When Ag2Ga2TeSe3 [C2, #5] (temperature: 600, bands: hse06, carriers: holes, doping: 19) is calculated with AMSET without the carriers' screening of phonons (r2SCAN's bands fitted to HSE06's, without spin-orbit coupling), the mobility of holes at 600 K by AMSET is 17 cm²/(V s), the mobility of holes at 600 K by AMSET along the second-best axis is 15 cm²/(V s), the share of polar phonons in the pure crystal's scattering of holes at 600 K is 92 %, the rate at which polar phonons scatter holes in the pure crystal at 600 K is 124.4 per ps, the mobility with 10¹⁹ holes per cm³ at 600 K by AMSET is 13 cm²/(V s) and the conductivity with 10¹⁹ holes per cm³ at 600 K by AMSET is 21 S/cm.
When alpha-CsSb [P212121, #19] is calculated with AMSET without the carriers' screening of phonons (r2SCAN's bands fitted to HSE06's, with spin-orbit coupling), the mobility of holes at 600 K by AMSET is 3 cm²/(V s), the peak power factor with holes at 600 K by AMSET is 6.4 μW/(cm K²), the Seebeck coefficient with 10¹⁹ holes per cm³ at 600 K by AMSET is 523 μV/K, the peak figure of merit with holes at 600 K for an assumed lattice is 0.32, the mobility of holes at 600 K by AMSET along the second-best axis is 1 cm²/(V s) and the rate at which polar phonons scatter holes in the pure crystal at 600 K is 508.4 per ps.
When Cd2ZnTe3 (cadmium zinc telluride) [Cc, #9] is calculated with AMSET without the carriers' screening of phonons (r2SCAN's bands fitted to HSE06's, with spin-orbit coupling), the mobility of holes at 600 K by AMSET is 28 cm²/(V s), the peak power factor with holes at 600 K by AMSET is 12.5 μW/(cm K²), the Seebeck coefficient with 10¹⁹ holes per cm³ at 600 K by AMSET is 370 μV/K, the peak figure of merit with holes at 600 K for an assumed lattice is 0.51, the mobility of holes at 600 K by AMSET along the second-best axis is 28 cm²/(V s) and the rate at which polar phonons scatter holes in the pure crystal at 600 K is 107.9 per ps.
When ZnIn3AsSe4 [P1] is calculated with AMSET without the carriers' screening of phonons (r2SCAN's bands fitted to HSE06's, with spin-orbit coupling), the mobility of holes at 600 K by AMSET is 17 cm²/(V s), the peak power factor with holes at 600 K by AMSET is 11.5 μW/(cm K²), the Seebeck coefficient with 10¹⁹ holes per cm³ at 600 K by AMSET is 404 μV/K, the peak figure of merit with holes at 600 K for an assumed lattice is 0.48, the mobility of holes at 600 K by AMSET along the second-best axis is 14 cm²/(V s) and the rate at which polar phonons scatter holes in the pure crystal at 600 K is 131.2 per ps.